DFT results

When the Ta_Hf defect in ferroelectric orthorhombic HfO2 (net spin 1 μB at charge 0 and 2 μB at charge -1) is calculated with HISS (remark: this method missed its lab check), the (0/-1) level relative to the valence band maximum is 5.82 eV and the (0/-1) level's depth below the conduction band minimum is 1.15 eV.

We ran DD-RSH-CAM + a hydrogenic model with r2SCAN's band mass on the Mg_In defect in ZB InAs (remark: spin-orbit coupling matters here, and is left out; this method missed its lab check) and found that its (0/-1) level relative to the valence band maximum is 0.02 eV and its (0/-1) level's depth below the conduction band minimum is 0.51 eV.